Compound & Space group & System & Method & Work function [eV] \\
\hline
HfTa$_{3}$Si$_{2}$ & Fmm2 & (110) surface plane, 4.4 Å film & r2SCAN+SOC & 4.00 \\